Calculated properties

Compound & Symmetry & Case & experiment & Theory & Remark & Result \\
\hline
BaSnS2 & - & thin (010)-oriented layer, slab thickness of about 12 Å & - & DFT (PBEsol) & - & ionization potential 3.77 eV \\
RuPdSi4 & R-3m & neutral vacant Ru site, 24 atoms per supercell & - & DFT (PBE) & - & density of states within about 0.4 eV of the Fermi level 0.354 states/eV per atom \\
GaAlO3 & R3c & Ge substitutional on Al, 1 out of 8 & - & DFT (PBEsol) & - & substitution energy 5.92 eV \\
Sb2Cl3I3 & P31m & - & - & DFT-LDA & - & electron effective mass 0.38 m_e \\
In4As2NSb & Pm & - & - & PET-MAD-S 1.6 (machine-learned potential) & - & volume 25.9 Å³/atom \\
SnHf2SiO8 & P-1 & - & - & RPBE & doubtful: it includes the strain energy of another functional's geometry & energy of mixing from SnSi3O8 and SnHf3O8 in the C2/m structure 62.38 meV/atom \\
Li2TaNbO6 & R3 & W substitutional on Nb, 1 out of 4 & - & DFT-LDA & doubtful & net spin moment of the cell 0.330 μB; largest spin moment on one atom 0.149 μB \\
Nb2TiMoS8 & Pm & - & - & DFT (r2SCAN) & - & calculated band gap 0.00 eV \\
KNbSe2 & P63/mmc & As substituting for Se, under -2% of biaxial strain in the (0001) plane, 1 in 16 & - & DFT (PBE) & - & substitution energy 1.29 eV \\
Pt2SSeTe2 & P3m1 & - & - & DFT (PBEsol) & - & formation energy -0.39 eV/atom \\
zincblende indium nitride & - & (110) slab, film 8.8 angstroms in thickness & bulk InN (zincblende, F-43m): band gap 0.61 eV (direct) & DFT (PBE) & - & calculated smallest direct gap 0.524 eV \\
β-iron tetraphosphide & - & - & - & SevenNet-0 (machine-learned potential) & - & formation energy -0.41 eV/atom \\
ZnSnN2 (zinc tin nitride) & P-6m2 & neutral vacant N site (next to 3 Sn and 2 Zn), 32 atoms per supercell & - & DFT (PBE) & - & mean outward shift of the defect site's first shell of neighbours -0.031 Å; largest shift of a host atom 0.097 Å \\
Sb2POCl & P4/nmm & - & - & DFT (PBEsol) & - & volume 20.5 Å³/atom \\
zincblende indium phosphide & F-43m & neutral H interstitial defect, 32-atom simulation cell, In-rich chemical potentials & - & MACE-MPA-0 (machine-learned potential) & - & formation energy 1.04 eV \\
PtCu2Al2 & C2/m & (001) slab, film 4.5 angstroms in thickness & - & DFT (PBE) & doubtful & density of states within about 0.2 eV of the Fermi level 0.493 states/eV per atom \\
CrB-type YGe & Cmcm & (010) slab, film 21.5 angstroms in thickness & bulk YGe (Cmcm): band gap 0 eV (metallic, no gap) & PW91 & - & calculated band gap 0.00 eV \\
SnBiSbTe4 & R3m & two-dimensional structure, 2-layer & - & DFT (PBE) & doubtful & electron affinity 4.27 eV \\
BiSb3Te6 & - & I substitutional on Te (site 2 of 6) in a sheet, 1 out of 12 & - & DFT (PBE) & doubtful & work function 4.28 eV \\
Sc3InN4 & P4/mmm & (110) surface, 9.1 Å film & - & DFT-LDA & - & calculated smallest direct gap 0.984 eV \\
GaAlPAs & R3m & neutral As antisite on the Al site, supercell size: 28 atoms, reference: pure elements & - & DFT (r2SCAN) & - & formation energy 3.03 eV \\
LaScO3 (lanthanum scandate) & R-3c & - & - & optB88-vdW & doubtful & electron effective mass 1.23 m_e \\
MgS (magnesium sulfide) & P63mc & neutral vacant Mg site (site 1 of 2), 32 atoms per supercell & - & DFT (PBEsol) & - & net spin moment of the cell 2 μB; largest spin moment on one atom 0.353 μB \\
Ca3Au & Pnma & (100) slab, film 7.8 angstroms in thickness & - & LDA (VWN) & - & calculated band gap 0.00 eV \\